Calculated properties

crystal	case	method	remark	initial-state indium 1s core-electron binding energy minus its mean value in the film without defects [eV]	In 1s BE shift (initial state only, same atom, defective minus pristine) [eV]
amorphous indium zinc oxide with an atomic In:Zn ratio of 5:1	In atom (bonded to 5 O; 2.69 Å from the defect) at interstitial H (charge +1; as a hydroxyl; nearest metals In at 2.5 Å, In at 2.6 Å, In at 2.7 Å, In at 2.8 Å and Zn at 2.9 Å)	r²SCAN	not checked against measurements; a learned potential made the glass; without the cell's charged background, about 0.2 eV higher per unit of positive charge; with the core hole its sign may differ	0.41	-0.08
amorphous indium gallium oxide with an atomic In:Ga ratio of 1:5	In atom (with a share of the trapped electrons; neighbours O at 2.16, 2.16, 2.22 and 2.35 Å; nearest metal Ga at 2.66 Å; 5.17 Å from the defect) at interstitial H (charge -1; as a hydroxyl; nearest metals Ga at 2.5 Å, In at 2.7 Å, Ga at 2.7 Å, Ga at 2.9 Å and Ga at 2.9 Å)	r²SCAN	not checked against measurements; a learned potential made the glass; metals trap two of the electrons, and in HSE06 such forms are almost never as stable as charge +1; without the cell's charged background, about 0.2 eV higher per unit of positive charge; with the core hole its sign may differ	0.24	-0.17
glassy In2O3	In atom (with a share of the trapped electrons; neighbours O at 2.07, 2.10, 2.17 and 2.27 Å; nearest metal In at 2.78 Å; 2.5 Å from the defect) at interstitial H (charge -1; as a hydroxyl; nearest metals In at 2.5 Å, In at 2.6 Å, In at 2.7 Å, In at 2.9 Å and In at 3.0 Å)	r²SCAN	not checked against measurements; a learned potential made the glass; it may ionize in a larger cell; metals trap two of the electrons, and in HSE06 such forms are almost never as stable as charge +1; without the cell's charged background, about 0.2 eV higher per unit of positive charge; with the core hole its sign may differ	0.24	0.22
amorphous indium zinc oxide with an atomic In:Zn ratio of 1:3	In atom (bonded to 6 O; 3.49 Å from the defect) at interstitial H (charge -1; as H on metal; nearest metals Zn at 1.7 Å, Zn at 1.8 Å, Zn at 2.4 Å, Zn at 3.0 Å and Zn at 3.3 Å)	r²SCAN	not checked against measurements; a learned potential made the glass; it may ionize in a larger cell; usually not the lowest form at this charge; without the cell's charged background, about 0.2 eV higher per unit of positive charge; with the core hole its sign may differ	-0.04	-0.03
amorphous In-Ga oxide (In:Ga = 3:1)	In atom (bonded to 5 O; to 6 O without the defect; 3.49 Å from the defect) at an O vacancy (charge +2; the missing O was bonded to 2 In and 2 Ga; nearest metals Ga at 2.3 Å, In at 2.3 Å, Ga at 2.4 Å, In at 2.6 Å and Ga at 3.4 Å)	r²SCAN	not checked against measurements; a learned potential made the glass; includes a lasting rearrangement of the glass; without the cell's charged background, about 0.2 eV higher per unit of positive charge; with the core hole its sign may differ	0.33	0.27
amorphous In-Ga-Zn oxide (In:Ga:Zn = 2:3:1)	In atom (bonded to 5 O; 3.65 Å from the defect) at interstitial H (charge +1; as a hydroxyl; nearest metals Ga at 2.5 Å, In at 2.7 Å, In at 2.9 Å, Zn at 3.1 Å and Ga at 3.1 Å)	r²SCAN	not checked against measurements; a learned potential made the glass; without the cell's charged background, about 0.2 eV higher per unit of positive charge; with the core hole its sign may differ	0.01	0.08
amorphous indium zinc oxide with an atomic In:Zn ratio of 1:1	In atom (bonded to 6 O; 2.70 Å from the defect) at interstitial H (charge +1; as a hydroxyl; nearest metals In at 2.4 Å, Zn at 2.4 Å, In at 2.7 Å, Zn at 2.7 Å and In at 2.7 Å)	r²SCAN	not checked against measurements; a learned potential made the glass; without the cell's charged background, about 0.2 eV higher per unit of positive charge; with the core hole its sign may differ	-0.12	0.26
a-InGaZnO (In:Ga:Zn = 10:1:1)	In atom (bonded to 6 O; 3.75 Å from the defect) at interstitial H (charge -1; as a hydroxyl; nearest metals In at 2.4 Å, In at 2.7 Å, In at 2.8 Å, Ga at 2.9 Å and In at 3.4 Å)	r²SCAN	not checked against measurements; a learned potential made the glass; the structure isn't a minimum in HSE06; it may ionize in a larger cell; metals trap two of the electrons, and in HSE06 such forms are almost never as stable as charge +1; includes a lasting rearrangement of the glass; without the cell's charged background, about 0.2 eV higher per unit of positive charge; with the core hole its sign may differ	-0.36	-0.03
amorphous indium gallium oxide with an atomic In:Ga ratio of 1:1	In atom (bonded to 5 O; 3.44 Å from the defect) at interstitial H (charge -1; as a hydroxyl; nearest metals Ga at 2.3 Å, Ga at 2.5 Å, In at 2.5 Å, In at 3.2 Å and In at 3.2 Å)	r²SCAN	not checked against measurements; a learned potential made the glass; metals trap two of the electrons, and in HSE06 such forms are almost never as stable as charge +1; includes a lasting rearrangement of the glass; without the cell's charged background, about 0.2 eV higher per unit of positive charge; with the core hole its sign may differ	0.26	-0.04
amorphous indium gallium oxide with an atomic In:Ga ratio of 1:2	In atom (bonded to 6 O; 3.78 Å from the defect) at an O vacancy (charge 0; the missing O was bonded to 2 In and 2 Ga; nearest metals In at 1.8 Å, Ga at 2.1 Å, Ga at 2.1 Å, In at 2.6 Å and Ga at 3.3 Å)	r²SCAN	not checked against measurements; a learned potential made the glass; with the core hole its sign may differ	-0.52	-0.10
a-InGaZnO (In:Ga:Zn = 3:1:1)	In atom (bonded to 5 O; 3.77 Å from the defect) at an O vacancy with one H 2.1 Å away (charge -1; as H on metal; the missing O was bonded to 1 In and 3 Zn; the metals nearest to the vacant site are Zn at 1.6 Å, Zn at 1.9 Å, In at 2.0 Å, Zn at 2.7 Å and Zn at 3.3 Å)	r²SCAN	not checked against measurements; a learned potential made the glass; it may ionize in a larger cell; metals trap two of the electrons, and in HSE06 such forms are almost never as stable as charge +1; without the cell's charged background, about 0.2 eV higher per unit of positive charge; with the core hole its sign may differ	0.18	0.01
a-InGaZnO (In:Ga:Zn = 4:1:1)	In atom (bonded to 5 O; to 4 O without the defect; 2.70 Å from the defect) at an O vacancy holding two H (charge +2; as one H on metal and a hydroxyl; the missing O was bonded to 4 In; nearest metals In at 2.1 Å, In at 2.3 Å, In at 2.5 Å, In at 2.6 Å and Ga at 3.3 Å)	r²SCAN	not checked against measurements; a learned potential made the glass; without the cell's charged background, about 0.2 eV higher per unit of positive charge; with the core hole its sign may differ	0.29	0.29
amorphous In-Zn oxide (In:Zn = 2:1)	In atom (bonded to 6 O; 3.78 Å from the defect) at interstitial H (charge -1; as a hydroxyl; nearest metals Zn at 2.4 Å, Zn at 2.5 Å, In at 2.7 Å, In at 2.8 Å and In at 3.0 Å)	r²SCAN	not checked against measurements; a learned potential made the glass; metals trap two of the electrons, and in HSE06 such forms are almost never as stable as charge +1; includes a lasting rearrangement of the glass; without the cell's charged background, about 0.2 eV higher per unit of positive charge; with the core hole its sign may differ	0.14	-0.07
a-InGaZnO (In:Ga:Zn = 3:2:1)	In atom (bonded to 6 O; 2.93 Å from the defect) at interstitial H (charge -1; as a hydroxyl; nearest metals Ga at 2.4 Å, Ga at 2.5 Å, In at 2.6 Å, In at 2.9 Å and Ga at 3.3 Å)	r²SCAN	not checked against measurements; a learned potential made the glass; metals trap two of the electrons, and in HSE06 such forms are almost never as stable as charge +1; without the cell's charged background, about 0.2 eV higher per unit of positive charge; with the core hole its sign may differ	-0.20	0.29
glassy InGaZnO4	In atom (bonded to 5 O; to 6 O without the defect; 2.37 Å from the defect) at an O vacancy with one H 4.1 Å away (charge -1; as H on metal; the missing O was bonded to 2 Ga and 1 Zn; the metals nearest to the vacant site are In at 2.0 Å, In at 2.1 Å, In at 2.4 Å, Ga at 2.8 Å and Ga at 3.5 Å)	r²SCAN	not checked against measurements; a learned potential made the glass; it may ionize in a larger cell; metals trap two of the electrons, and in HSE06 such forms are almost never as stable as charge +1; without the cell's charged background, about 0.2 eV higher per unit of positive charge; with the core hole its sign may differ	0.26	0.17
a-InGaZnO (In:Ga:Zn = 2:1:2)	In atom (with a share of the trapped electrons; neighbours O at 2.15, 2.18, 2.26, 2.28 and 2.41 Å; nearest metal In at 2.98 Å; 2.29 Å from the defect) at an O vacancy holding one H (charge -1; as H on metal; the missing O was bonded to 3 In and 1 Zn; nearest metals In at 1.8 Å, In at 2.2 Å, Zn at 2.2 Å, In at 2.3 Å and Zn at 3.7 Å)	r²SCAN	not checked against measurements; a learned potential made the glass; it may ionize in a larger cell; metals trap two of the electrons, and in HSE06 such forms are almost never as stable as charge +1; without the cell's charged background, about 0.2 eV higher per unit of positive charge; with the core hole its sign may differ	0.40	0.12
amorphous indium zinc oxide with an atomic In:Zn ratio of 1:2	In atom (bonded to 5 O; to 4 O without the defect; 3.26 Å from the defect) at an O vacancy (charge +2; the missing O was bonded to 1 In and 3 Zn; nearest metals Zn at 1.8 Å, In at 2.5 Å, Zn at 2.5 Å, Zn at 2.6 Å and In at 3.3 Å)	r²SCAN	not checked against measurements; a learned potential made the glass; includes a lasting rearrangement of the glass; without the cell's charged background, about 0.2 eV higher per unit of positive charge; with the core hole its sign may differ	0.14	-0.01
amorphous In-Ga-Zn oxide (In:Ga:Zn = 1:3:6)	In atom (bonded to 6 O; 3.40 Å from the defect) at interstitial H (charge -1; as a hydroxyl; nearest metals Ga at 2.5 Å, Zn at 2.7 Å, Ga at 2.8 Å, Zn at 2.9 Å and In at 2.9 Å)	r²SCAN	not checked against measurements; a learned potential made the glass; metals trap two of the electrons, and in HSE06 such forms are almost never as stable as charge +1; includes a lasting rearrangement of the glass; without the cell's charged background, about 0.2 eV higher per unit of positive charge; with the core hole its sign may differ	-0.51	-0.23
a-InGaZnO (In:Ga:Zn = 1:4:1)	In atom (bonded to 5 O; 3.30 Å from the defect) at an O vacancy holding two H (charge 0; as two H on metals; the missing O was bonded to 1 In, 1 Ga and 2 Zn; nearest metals Zn at 1.9 Å, Zn at 2.0 Å, In at 2.2 Å, Ga at 2.3 Å and Ga at 3.6 Å)	r²SCAN	not checked against measurements; a learned potential made the glass; includes a lasting rearrangement of the glass; with the core hole its sign may differ	-0.23	0.10
amorphous In-Ga-Zn oxide (In:Ga:Zn = 3:1:2)	In atom (neighbours O at 2.04, 2.15, 2.16 and 2.28 Å; H at 1.86 Å; nearest metal Ga at 3.23 Å; 1.86 Å from the defect) at an O vacancy holding two H (charge 0; as two H on metals; the missing O was bonded to 2 In, 1 Ga and 1 Zn; nearest metals In at 2.0 Å, In at 2.2 Å, Ga at 2.3 Å, Zn at 2.8 Å and Ga at 3.3 Å)	r²SCAN	not checked against measurements; a learned potential made the glass; includes a lasting rearrangement of the glass; with the core hole its sign may differ	0.30	0.24